Computed values

1. Mn4AlB4 (space group Immm): DFT-r2SCAN magnetic moment per atom 0.00 μ_B/atom
2. tetragonal AlW$_2$ (space group P4/nmm): DFT-r2SCAN magnetic moment per atom 0.00 μ_B/atom
3. tetragonal MgBr$_2$ (space group P4$_2$/nmc): r²SCAN+rVV10 magnetic moment per atom 0.00 μ_B/atom
4. orthorhombic Pd$_{11}$NiZr$_4$ (space group Amm2): DFT-r2SCAN magnetic moment per atom 0.00 μ_B/atom
5. trigonal Re$_2$MoC (space group P$\bar{3}$m1): revTPSS magnetic moment per atom 0.00 μ_B/atom
6. trigonal ScNi$_2$Te$_4$ (space group P$\bar{3}$m1): r²SCAN+rVV10 (remark: the magnetic order is undecided) magnetic moment per atom 0.18 μ_B/atom
7. monoclinic GaS (space group C2/m): DFT-r2SCAN magnetic moment per atom 0.00 μ_B/atom
8. tetragonal Os$_6$Ti$_7$Li$_5$ (space group P4/mmm): r²SCAN+rVV10 magnetic moment per atom 0.00 μ_B/atom
9. monoclinic Zr$_5$N$_7$ (space group C2/m): DFT-r2SCAN magnetic moment per atom 0.00 μ_B/atom
10. monoclinic Mg$_2$SrN$_2$ (space group C2/m): DFT-r2SCAN magnetic moment per atom 0.00 μ_B/atom
11. tsumoite (BiTe): r²SCAN+rVV10 magnetic moment per atom 0.00 μ_B/atom
12. tetragonal Mn$_2$ErSi$_2$ (space group I4/mmm): DFT-r2SCAN (remark: 4f moments left out) magnetic moment per atom 0.00 μ_B/atom
13. RbKSeO3 (space group P-3m1): DFT-r2SCAN magnetic moment per atom 0.00 μ_B/atom
14. Hf3O (space group Cmmm): DFT-r2SCAN magnetic moment per atom 0.00 μ_B/atom
15. Be₂YbN₂ (space group #140): DFT-r2SCAN magnetic moment per atom 0.00 μ_B/atom
16. Ta29AsN50 (space group Cm): DFT-r2SCAN magnetic moment per atom 0.00 μ_B/atom